Calculations on NaCd2InBr6 (R3) with PBEsol yield a static relative permittivity of 14.0.